First-principles data

Zr2HfN3 (space group Immm, #71); DFT (PBEsol); ΔEf -1.98 eV atom⁻¹
Ni4GeSn (space group P-6m2), at 5 GPa; DFT (r2SCAN); average volume per atom 12.3 Å3/atom
GaAl2Sb3 (space group P3m1); GW (G₀W₀@PBE); calculated E_gap 1.13 eV
ordered Ta0.5Nb0.5C (space group P4/mmm, #123), (110) biaxial strain, ε = -0.75%; DFT (PBE); electronic DOS in a window of about ±0.2 eV centered on the Fermi energy 0.325 states/eV per atom; avg. Fermi velocity vF 8.841 10⁵ m/s
BaSnHf2O6 (space group Amm2, #38); DFT (PBE); ΔEf -2.87 eV atom⁻¹
Zr4PtZn (space group C2/m, #12); WC (remark: doubtful: it includes the strain energy of another functional's geometry); ΔEf -0.47 eV atom⁻¹
Cu2AuAg (space group Pmm2, #25); SevenNet-0 (machine-learned potential) (remark: without LO-TO splitting); highest Γ-point phonon frequency 202 cm-1
ordered Si1.5Ge0.5C (space group P3m1, #156); PET-OMAD-S (machine-learned potential); lowest zone-centre optic mode frequency (negative when imaginary) 133.8 cm-1
SrTiO3 (space group P4mm), -0.8% biaxial strain in the (001) plane; MACE-MPA-0 (machine-learned potential); E_strain 1.532 meV/atom; average in-plane stress (tensile positive) -2.495 GPa
pyrite-type MgTe2, (111) biaxial strain, ε = +1.5%; HSE06@PBE; calculated E_gap 1.74 eV
Cu5Pb2O6 (space group P-31m, #162), lattice fixed to that of Ag5Pb2O6; DFT (PBE); mean NN distance 2.024 Å; average Cu-site bond length (first coordination sphere) 1.940 Å
CdSnO2 (space group P21/m, #11), at 8 gigapascals; PBE0@PBE; calculated E_gap 1.28 eV
ordered Hf0.75Zr0.25O2 (space group P-4m2, #115), (100) biaxial strain, ε = +0.8%; AM05 (remark: doubtful); directionally averaged hole effective mass (harmonic mean) 1.157 m₀
wurtzite AlP (space group P63mc, #186); PET-OMAD-S (machine-learned potential); G_VRH 40.24 GPa; aggregate Young's modulus Y (VRH) 103.8 GPa; single-crystal elastic constant C11 140.9 GPa; single-crystal elastic constant C12 60.20 GPa; single-crystal elastic constant C13 44.19 GPa; single-crystal elastic constant C33 161.5 GPa
TiCrAlC (space group P-3m1), +1% biaxial strain in the (0001) plane; DFT (r2SCAN); calculated E_gap 0.00 eV
Sc2O3 (space group C2/m, #12); DFT (r2SCAN); ω_max(Γ) of the simulation cell 676.9 cm-1
γ-InSe (space group R3m), -3% uniaxial strain along [0001], other dimensions held; PBE+D3(BJ); mean NN distance 2.655 Å; d_min(Se–first shell) 2.654 Å; distance from Se to its farthest first-shell neighbor 2.656 Å
PbAu2O4 (space group I41/a); DFT (PBE); directionally averaged hole effective mass (harmonic mean) 1.994 m₀
LaCeBr6 (space group P-6, #174), -2% uniaxial deformation along [11-20]; DFT (PBE); average volume per atom 31.7 Å3/atom
Pb3Se2Te (space group I4/mmm, #139); PET-OMat-S (machine-learned potential); average volume per atom 32.0 Å3/atom
LaAl2BO6 (space group R32, #155); DFT (PBE); directionally averaged hole effective mass (harmonic mean) 1.605 m₀
GaBAs2 (space group P-4m2, #115); DFT (r2SCAN); average volume per atom 18.0 Å3/atom
SrPbTi2O6 (space group I4mm, #107); rSCAN; directionally averaged hole effective mass (harmonic mean) 0.934 m₀
Ga2SeTe2, 2D sheet, lattice fixed to that of Sb2SeTe2; DFT (PBE); mean NN distance 2.798 Å; vertical height h between the lowest and highest atoms 6.217 Å; avg. NN distance at the Ga site (6 neighbors) 2.905 Å